Computed values

crystal & symmetry & case & theory & remark & result \\
\hline
ruthenium monosilicide (RuSi) & Pm$\bar{3}$m & solute Sc atoms, chemical potentials bounded by the elemental phases or spontaneous vacancy formation, competing compounds not considered & optB86b-vdW on r2SCAN geometries & the same calculation in r2SCAN missed its lab check; may not be converged with the cell's size; this route is in doubt & Q (V_Ru mechanism, equilibrium, Ru-rich, from the most stable site) 7.09 eV; activation energy for Ru-vacancy-mediated diffusion at equilibrium under Si-rich conditions, referenced to the most stable site 5.28 eV \\
RuTi & Pm$\bar{3}$m & solute Ca atoms, chemical potentials bounded by the elemental phases or spontaneous vacancy formation, competing compounds not considered & RPBE on r2SCAN geometries & the same calculation in r2SCAN missed its lab check; may not be converged with the cell's size; this route is in doubt & Q (V_Ru mechanism, equilibrium, Ru-rich, from the most stable site) 9.35 eV; activation energy for Ti-vacancy-mediated diffusion at equilibrium under Ru-rich conditions, referenced to the most stable site 4.33 eV; activation energy for Ru-vacancy-mediated diffusion at equilibrium under Ti-rich conditions, referenced to the most stable site 4.91 eV; Q (V_Ti mechanism, equilibrium, Ti-rich, from the most stable site) 5.81 eV \\
Ru$_{2}$Al$_{3}$ & I4/mmm & solute Be atoms, chemical potentials bounded by the elemental phases or spontaneous vacancy formation, competing compounds not considered & PBEsol on r2SCAN geometries & the same calculation in r2SCAN missed its lab check & Q (V_Ru mechanism, equilibrium, Ru-rich, from the most stable site) 7.25 eV; activation energy for Al-vacancy-mediated diffusion at equilibrium under Ru-rich conditions, referenced to the most stable site 2.98 eV; activation energy for Ru-vacancy-mediated diffusion at equilibrium under Al-rich conditions, referenced to the most stable site 3.48 eV; Q (V_Al mechanism, equilibrium, Al-rich, from the most stable site) 4.79 eV \\